Computed values

r2SCAN meta-GGA gives the (111) surface of Sm3Tl5 (Cmcm) (ending in Sm over Sm and 2 Tl) an electron work function of 3.52 eV.

HSE06 hybrid DFT predicts that orthorhombic CuAlTeS(101) surface (I2₁2₁2₁, no. 24) (top layer Cu, then S, from the bulk band edges) has an ionization energy of 5.63 eV.

r2SCAN+rVV10 gives triclinic In₂SiS₃(01-1) surface (P-1, no. 2) (top layer In, then InS, from the bulk band edges) an ionization energy of 4.83 eV.

r2SCAN meta-GGA gives monoclinic Sc₆As₅Te(131) surface (C2/m, no. 12) (top layer Sc, then Sc₄As₅Te) an E_surf of 0.66 J/m².